Calculated properties

crystal; case; functional; result
bare Cu(111) surface; ordered monolayer of the amine C10H6F17N (R-NH2 → RNH2*, R = 1H,1H,2H,2H-perfluorodecyl), 3.04 molecules/nm², 1 per cell; rev-vdW-DF2; "number of tail bonds in the gauche conformation 0 per cell; mean number of surface anchoring bonds 1 per molecule; N_ads–Cu_surf bond distance 2.15 Å"
bare Ru(0001) surface; ordered monolayer of the phosphonic acid C12H27O3P (R-PO(OH)2 → RPO3* + H2, R = dodecyl), 3.97 molecules/nm², 1 per cell; rev-vdW-DF2; "number of tail bonds in the gauche conformation 0 per cell; mean number of surface anchoring bonds 3 per molecule; average adsorbate–substrate bond length d(O–Ru) 2.05 Å"